DFT results

formula  symmetry  case  theory  remark  result  observed
Bi2InSbTe6  -  neutral Te vacancy (next to 2 Bi and 1 In) in a sheet, 20-atom cell  DFT-PBEsol  -  calculated largest energy gap near the Fermi level 0.285 eV; calculated highest occupied to lowest unoccupied eigenvalue gap 0.285 eV  -
orthorhombic Mo₃ReS₈  Pmm2, orthorhombic  substitutional As on the S site (site 4 of 4), 1 out of 16  PBE+D3(BJ)  -  electronic DOS in a window of about ±0.4 eV centered on the Fermi energy 0.283 states/eV per atom  -
PbSb2O6-type CaSb₂O₆  -  (112̄0) face, 10.6 Å slab  PBE+D3(BJ)  doubtful: it includes the strain energy of another functional's geometry  surface energy per unit area 1.47 J m⁻²  -
monoclinic HfTaS₂Te₂  P2/m, monoclinic  atomically thin sheet, 3 ML  r2SCAN+D3(BJ)  -  vacuum work function 4.67 eV  -
SnGeSi8C10  C222  -  HSE06@PBE  -  calculated band gap 2.17 eV  -
C15 ZrV2  Fd-3m  Ti substituting for Zr, 25% Ti  DFT (r2SCAN)  -  electronic DOS in a window of about ±0.4 eV centered on the Fermi energy 1.684 states/eV per atom  -
tetragonal In₃PAs₂  I4̄m2, tetragonal  (100) face, 4.3 Å slab  hybrid DFT (HSE06)  -  E_vac − E_CBM 3.27 eV  -
tetragonal ZnAs₂  I4₁22, tetragonal  -  DFT-PBEsol  -  lattice constant a 7.564 Å; unit cell dimension c 4.360 Å; crystallographic density Dx 5.731 g cm⁻³; ⟨dNN⟩ 2.471 Å; average distance from Zn to its 4 nearest neighbors 2.523 Å  ZnAs2 (orthorhombic): density = 5.08 g/cm³